Simulation summary

Formula	Symmetry	Functional	ΔEf [eV per atom]
GdYbRh2B2N2	P4mm	r²SCAN	-1.22
Ta2PdGa3	P63/mmc	r²SCAN	-0.39
WMnPt6	P4/mmm	r²SCAN	-0.40
Ti5Sb	Cmmm	r²SCAN	-0.27
Y2ScZn3	P4/mmm	r²SCAN	-0.38
α-calcium tetrahydroborate	Fddd	r²SCAN	-0.41
La2NiPt3Sn4	P-4m2	r²SCAN	-0.88
Fr2SnAt2Cl2	I4/mmm	r²SCAN+rVV10	-1.47